PBE0-D3(BJ) on r2SCAN+rVV10 geometries run on non-crystalline SiBCN with 8 atom % H (represented by Si28B24N54C8H10), reaction Si-N + H2O → Si-OH + H-N of one molecule with one Si-N bond, for a single typical 1.74 Å bond, target Si 4-fold coordinated by N, leaving N attached to 1 B and 2 Si at 116° and 121° to the bond (remark: the same calculation in r2SCAN+rVV10 missed its lab check on reaction energies; the glass is a bond-switching model; other bonds change too; this glass's gap and easiest reactions may be those of defects; the attacked bond doesn't fully break) finished: energy of reaction from the separated gas molecule and glass, negative when energetically favored = 0.59 eV
r2SCAN+rVV10 run on amorphous Al2O3 with 7.2 OH per nm², carrying the product of O-H* + Mo(NMe2)4 → O-Mo(NMe2)3* + HNMe2, H2 adsorbed, 1.11 nm² cell (remark: its electronic state is in doubt; one patch of a glass that a learned potential made; the precursor's own reaction is doubtful; the slab has a lower form) finished: adsorption-induced dipole moment per cell, positive if its positive end points away from the surface = 0.06 e Å, ΔE_ZPE of adsorption = 0.09 eV, molar entropy of adsorption (harmonic) at 250 °C and 1 bar = -92 J/(mol K)
B2GP-PLYP-D3(BJ)//ωB97X-D3(BJ) run on gas-phase dissociative ionization e⁻ + TiCpMe → TiMe⁺ + Cp + 2 e⁻ (remark: not checked against measurements) finished: thermochemical onset at 0 K = 10.76 eV
LDA on r2SCAN+rVV10 geometries run on a free-standing (100) film of 6 cation layers cut from monoclinic (P21/c) ZrO2, with 3 H2O taken up on each face per 28 Å² cell (remark: not checked against measurements) finished: energy with respect to the bulk monoclinic (P21/c) phase and isolated H2O at 0 K = -268.2 meV per cation
r2SCAN+rVV10 run on dried amorphous SiO2, with strained, exposed Si and 1.4 free OH per nm², Br atom (bonded to Hf; one of 4 alike) of intact adsorbed HfBr4, coverage 0.69 per nm² (remark: one small patch, and a learned potential made the glass; the surface is metastable, as it has a lower form; at best metastable, as a reacted form is lower) finished: bond length d(Br-Hf) = 2.52 Å, height above the topmost non-hydrogen atom of the adsorbate-free surface = 1.0 Å
GGA-PBEsol run on HfO2, polar orthorhombic phase (Pca21), epitaxially strained to the (011) plane of the polar phase at -3% biaxial strain, in its own lowest-energy orientation (remark: not checked against measurements) finished: pseudocubic lattice parameter, shortest axis = 5.031 Å, second-longest pseudocubic lattice parameter = 5.032 Å, long-axis lattice parameter of the pseudocubic cell = 5.071 Å
r2SCAN + harmonic transition-state theory run on Ru (P63/mmc), Br migration by the interstitial mechanism, in the slowest direction, along [001] (remark: not checked against measurements; the small cell strains the interstitial, raising its energy; the small cell strains the saddle, raising its energy; most of the impurity would be trapped at vacancies, so a measured diffusivity would be lower) finished: log₁₀ D (D in m²/s) at 100 °C = -19.2, log₁₀ D (D in m²/s) at 400 °C = -13.4, log₁₀ D (D in m²/s) at 800 °C = -10.7, diffusion activation energy Q (from the slope of the Arrhenius plot at 400 °C) = 0.97 eV, log₁₀ of the diffusivity prefactor in m²/s at 400 °C = -6.1
transition-state theory on PBEsol run on single ruthenium adatom on the fluorine-terminated (111) surface of silicon (one fluorine atom per top-layer atom) (remark: the same calculation in r2SCAN+rVV10 missed its lab check on barriers; it lies within the top layers, so is no ordinary adatom; an idealized termination; the prefactor is assumed, and may be tenfold off) finished: adatom hop rate per path along the easy diffusion direction at 25 °C = 6.1e-23 s⁻¹, adatom hop rate per path along the easy diffusion direction at 100 °C = 8.3e-16 s⁻¹, adatom hop rate per path along the easy diffusion direction at 250 °C = 1.2e-07 s⁻¹, adatom hop rate per path along the easy diffusion direction at 400 °C = 0.0044 s⁻¹
DD-PBE0 run on N on O's site in amorphous InGaZnO4 of low density (5.24 g/cm³), at an O site originally bonded to Ga at 1.82 Å, In at 2.15 Å, In at 2.19 Å, Fermi level at the conduction band minimum, against ½N2 and ½O2 (remark: a learned potential made the glass; not checked against measurements, and a related check on crystals missed; one site in one model) finished: charged-state formation energy (q = +1) = 6.84 eV, charged-state formation energy (q = -1) = 3.94 eV
HSE06//r2SCAN+rVV10 run on Ge(100)-p(2×2) + 3.1 O/nm², adsorbed on the bare buckled-dimer surface, removal of one surface atom as Ge(g), A = 1.28 nm² per surface cell (remark: not checked against measurements; a rebuilt layer, which a real surface needn't reach; an upper bound) finished: removal energy at the easiest site found, with any ligands taken from the surface = 4.10 eV
B2GP-PLYP-D3(BJ)//ωB97X-D3(BJ) run on gas-phase DEA pathway of RuH2(CO)4 with RuH2(CO)3⁻ as the ionic fragment and CO as the neutral fragment (remark: not checked against measurements) finished: thermochemical onset at 0 K = -0.09 eV
transition-state theory on r2SCAN+rVV10 run on amorphous Si3N4 with surface densities of 4.3 NH2 and 4.3 NH per nm², reaction NH2* + tBuCOOH → O2CtBu* + NH3 (tBuCOOH = pivalic acid), 1.16 nm² surface unit cell, gas-phase pressure of 10 Pa (remark: this method missed its lab check on sticking probabilities; its edge-sharing tetrahedra may be unusually reactive; one patch of a glass that a learned potential made; the slab has a lower form) finished: log10 of the net rate per site in s⁻¹ at 150 °C, for this reaction in the absence of competing ones = 1.5, log10 of the net rate per site in s⁻¹ at 250 °C, for this reaction in the absence of competing ones = 1.1, log10 of the net rate per site in s⁻¹ at 350 °C, for this reaction in the absence of competing ones = 0.9, log10 of the net rate per site in s⁻¹ at 450 °C, for this reaction in the absence of competing ones = 0.7